Computed values

Crystal, Symmetry, System, Method, Remark, Result
neutral Xe atom interacting with a neutral W atom in vacuum, -, most stable electronic state found, scalar-relativistic r2SCAN, -, highest occupied molecular orbital energy at a separation of 0.9 Å -4.33 eV; highest occupied molecular orbital energy at a separation of 1 Å -4.42 eV; highest occupied molecular orbital energy at a separation of 1.1 Å -4.37 eV; highest occupied molecular orbital energy at a separation of 1.2 Å -4.38 eV; highest occupied molecular orbital energy at a separation of 1.3 Å -4.01 eV; highest occupied molecular orbital energy at a separation of 1.4 Å -3.71 eV
gold (Au), Fm-3m, "shear plane (111), shear direction [-1-12], remaining stresses zero", r2SCAN meta-GGA, past the first instability in r2SCAN, smallest gold–gold separation at maximum stress between atoms that were neighbours at zero strain 2.81 Å; maximum Au-Au distance at maximum stress among pairs that are neighbors at zero strain 3.12 Å
Sn(NMe2)4 adsorbed on α-cristobalite SiO2(101) with 4.9 single silanols per nm², -, "coverage 0.61 per nm², intact", r2SCAN+rVV10, -, "shortest hydrogen bond donated by surface O-H groups, H···N distance 1.68 Å; largest adsorption-induced change in Sn-N bond length 0.041 Å; largest adsorption-induced change in C-N bond length 0.021 Å"
ruthenium monosilicide (RuSi), Pm-3m, "tensile axis ∥ [111], all other σij = 0", GGA-PBEsol, the same calculation in r2SCAN missed its lab check; in r2SCAN an instability sets in before the peak, tensile σ_ideal (first true-stress peak) 22.0 GPa
amorphous InZnO_x (In/Zn = 1/2), -, "O atom (bonded to 3 In and 1 Zn; 3.31 Å from the defect) at interstitial H (charge -1; as H on metal; nearest metals Zn at 1.7 Å, Zn at 1.7 Å, Zn at 1.8 Å, Zn at 2.8 Å and In at 3.2 Å)", HSE06 on r2SCAN geometries, such values missed their lab check; a learned potential made the glass; it may ionize in a larger cell; usually not the lowest form at this charge, ¹⁷O NMR quadrupolar coupling parameter C_Q 2.45 MHz
gas-phase dissociative electron attachment e⁻ + AlMe(OH)2 → AlMe(OH)⁻ + OH, -, -, ωB97M-V//ωB97X-D3(BJ), not checked against measurements, reaction threshold energy from thermochemistry at 0 K 4.49 eV
the gas-phase ion-pair formation e⁻ + Cu(dmap)2 → Cu(dmap)⁻ + dmap⁺ (rearranged) + e⁻, -, dmap: 1-dimethylamino-2-propoxo, ωB97M-V//ωB97X-D3(BJ), not checked against measurements, reaction threshold energy from thermochemistry at 0 K 8.09 eV
gas-phase abstraction Rh(Me-amd)(CO)2 + OH → Rh(CH3NC(CH2)NCH3)(CO)2 + H2O, -, "Me-amd: N,N'-dimethylacetamidinate", PW6B95-D3(BJ)//ωB97X-D3(BJ), the same calculation in ωB97M-V missed its lab check on activation energies, activation enthalpy ΔH‡ at 298 K for the doublet pathway from isolated reactants -28.7 kJ mol⁻¹
neutral F atom interacting with a neutral Na atom in vacuum, -, "energies in the center-of-mass system, classical scattering by the repulsive branch of the lowest state identified", scalar-relativistic LDA, not checked against measurements, momentum-transport cross section for collisions at 100 eV 1.84 Å²; momentum-transport cross section for collisions at 300 eV 0.920 Å²; momentum-transport cross section for collisions at 1000 eV 0.405 Å²; momentum-transport cross section for collisions at 3000 eV 0.156 Å²
scandium trialuminide (Al3Sc), Pm-3m, "randomly placed interstitial O atoms, 12.0 for every 100 atomic sites of the perfect crystal", GGA-PBEsol, -, minimum interatomic distance r_min for O-O pairs 2.51 Å; minimum O–Sc nearest-neighbor distance 2.08 Å; minimum O–Al nearest-neighbor distance 1.80 Å; minimum interatomic distance r_min for Sc-Sc pairs 3.84 Å; minimum Sc–Al nearest-neighbor distance 2.69 Å; minimum interatomic distance r_min for Al-Al pairs 2.71 Å
O-site N dopant in amorphous InGaZnO (In/Ga/Zn = 1/2/1), -, "O site with d(O–Ga) = 1.84 Å, d(O–Zn) = 1.92 Å, d(O–In) = 2.10 Å in the defect-free cell", HSE06 (relaxed in HSE06), "a learned potential made the glass; not checked against measurements, and a related check on crystals missed; the RPA puts such levels lower in energy; one site in one model; includes a lasting rearrangement of the glass", E_CBM - E(+1/−1) 1.12 eV
monoclinic zirconium oxide, P21/c, "Re-for-Zr substitution (ReZr), spin state with total moment 1 μB for defect charge -4 and 0 μB for defect charge -5", HISS, one charge is never the lowest (negative U); an unsure charge correction, "generalized coordinate change ΔQ, charge states -4/-5 1.95 amu^½ Å; peak atomic displacement for the -4/-5 charge-state pair 0.12 Å"